Computed values

When tetragonal Mg₂LaPt₂ (I4/mmm) is calculated with r²SCAN, the cell parameter a is 4.122 Å, the c lattice constant is 12.44 Å, the density is 9.077 g/cm³, the mean NN distance is 2.803 Å and the shortest nearest-neighbor distance is 2.698 Å. We ran PET-OMat-S (machine-learned potential) on WTaPt2 (C2/m) and found that its volume per atom is 16.0 Å3/atom. When monoclinic Zn₄Sn₃SiP₈ (C2) is calculated with r²SCAN, the volume per atom is 21.6 Å3/atom. We ran PBEsol on tetragonal Zr₄AuGa (P4/mcc) and found that its compression modulus is 125 GPa. We ran r²SCAN on a neutral Al vacancy in TiMo5Al2 (R-3m) (32-atom cell) and found that its maximum host-atom displacement Δr_max is 0.729 Å. When tetragonal Sc₅Ir₄In (P4/mmm) is calculated with vdW-DF-cx (remark: doubtful: it includes the strain energy of another functional's geometry), the formation energy from the elements is -0.96 eV atom⁻¹. We ran r²SCAN on Ca_Sr (5-fold site) in tetragonal Sr₅O₄ (I4/m) (1-in-20 replacement) and found that its cell parameter a is 8.300 Å, its c lattice constant is 5.214 Å, its mean dopant–neighbour distance over the 5 closest atoms is 2.510 Å and its relative change in mean atomic volume is -1.027 %. When WPt4 (I4/m) is calculated with EAM (force field), the elastic modulus C44 is 52.92 GPa, the polycrystalline Poisson's ratio ν (Hill average) is 0.420, the longitudinal wave speed c_L in a polycrystal is 3.648 km/s, the transverse acoustic velocity v_T in polycrystalline form is 1.353 km/s and the Debye temperature derived from elastic moduli is 182.8 K. We ran r²SCAN on monoclinic CoPt₃Ni₂ (100) (C2/m) (slab thickness = 6.5 Å) and found that its DOS within ~0.2 eV of E_F is 0.899 states/eV per atom, its spin polarization ratio near the Fermi energy is -55.23 % and its maximum site-projected spin moment is 2.192 μ_B. We ran r²SCAN on rhombohedral ScPt₃Ga₃ (101̄1) (R3̄) (slab thickness = 11.0 Å) and found that its surface energy per unit area is 1.36 J/m2. When MnFe4Al3 (P4/mmm) is calculated with PBEsol, the compression modulus is 202 GPa. When Li_Zn in tetragonal Sc₃ZnAl₂ (P4/mmm) (1-in-4 replacement) is calculated with r²SCAN, the cell parameter a is 3.309 Å, the c lattice constant is 10.47 Å, the mean dopant–neighbour distance over the 8 closest atoms is 2.886 Å and the relative change in mean atomic volume is 0.714 %.